Calculated properties

GGA-PBE predicts that orthorhombic NbTa3In2Li2N8 (C222) has a volume of 10.9 Å³ per atom.
HSE predicts that tetragonal SnSi7 (P-4m2) has a calculated widest gap near the Fermi level of 0.883 eV and a calculated gap between filled and empty levels of 0.883 eV.
GGA-PBE gives monoclinic Ga6InAlAs8 (Pm) a mean distance from In to its 4 nearest neighbours of 2.619 Å and a mean distance from Al to its 4 nearest neighbours of 2.477 Å.
GGA-PBEsol predicts that the N_O defect in rhombohedral HfLi8O6 (R-3) (16.7% N doping) has a net spin moment of the cell of 1 μB and a largest spin moment on one atom of 0.502 μB.
PBE+D3(BJ) predicts that rhombohedral AlInNSb (R3m) (remark: doubtful) has a mean Fermi velocity of 4.397 10⁵ m/s.
LAK gives HfMoN2O2 (C2/m) (remark: doubtful: it includes the strain energy of another functional's geometry) a formation energy of -1.85 eV per atom.
HSE predicts that an ultrathin sheet of GeBiSbTe4 (remark: doubtful) has an electron affinity of 4.13 eV.
PW91 gives a (10-10) slab of trigonal Ni2MgO3 (P-3m1) (10.3 Å thick film) a largest spin moment on one atom of 1.516 μB.
GGA-PBE gives the Sc_Ca defect in hexagonal In2Ca (P6_3/mmc) (on 1 of 12 sublattice sites) a lattice constant a of 4.962 Å, a lattice constant c of 7.714 Å, a mean distance from the doped site to its 14 nearest neighbours of 3.475 Å and a change in volume per atom of -1.195 %.
GGA-PBE predicts that a (010) slab of orthorhombic ditantalum pentoxide (Pmmn) (13.1 Å thick film) has a surface energy of 0.60 J/m².
r²SCAN gives orthorhombic In5NP3As (Imm2) a formation energy of -0.23 eV per atom.
GGA-PBEsol predicts that the Ga_Mg defect (site 1 of 2) in rhombohedral SnMg2GeO6 (R3) (on 1 of 8 sublattice sites) has a lattice constant a of 5.141 Å, a lattice constant c of 13.77 Å, a mean distance from the doped site to its 6 nearest neighbours of 2.017 Å and a change in volume per atom of 1.335 %.